Within PBEsol on HSE06 geometries, a complex of Mg incorporated on the Hf sublattice and C incorporated on the O sublattice in ferroelectric orthorhombic HfO2 (charge +1, spin 1/2, on the O site with 3 Hf at a mean 2.10 Å, about C1 symmetry, nucleus: O with 4 Hf at 2.09 to 2.29 Å, 2.59 Å from the atom with the most spin) (remark: the electron may be partly the host's own) is found to have a ¹⁷O A_iso of -7.01 MHz, an A_dip(¹⁷O) (A∥ = A_iso + 2A_dip) of -3.44 MHz, a quadrupolar coupling constant χ of oxygen-17 of -1.22 MHz and a N↑ − N↓ in the atom's Voronoi cell of 0.027 electrons.
Within r2SCAN on HSE06 geometries, a complex of an interstitial F atom and Nb incorporated on the Zr sublattice in monoclinic ZrO2 (P21/c) (charge -2, spin 1, about C1 symmetry, nucleus: O with 2 Zr at 2.04 to 2.10 Å, 1 Nb at 2.18 Å and 1 F at 2.30 Å, 2.18 Å from the atom with the most spin) (remark: in a test radical the isotropic part was over 25% off the all-electron value) is found to have a ¹⁷O A_iso of -1.46 MHz and an A_dip(¹⁷O) (A∥ = A_iso + 2A_dip) of 1.22 MHz.